Simulation summary

## Sc3CoAl3Sn2 (P-62m, no. 189)
r2SCAN results
atomic volume: 19 A^3/atom

## PbAs4Te7 (P-3m1, no. 164)
r²SCAN+rVV10 results
atomic volume: 29 A^3/atom

## Cs3OsO5 (Cmcm, no. 63)
r2SCAN results
atomic volume: 22 A^3/atom

## YMg11 (I41/amd, no. 141)
r2SCAN results
atomic volume: 24 A^3/atom